Simulation summary

## Y3CuO (Cmcm), (023) surface
r2SCAN results
surface energy per unit area: 1.16 J m-2

## Na2HgO2 (I4/mmm), (001) surface
r2SCAN+rVV10 results
surface energy per unit area: 0.50 J m-2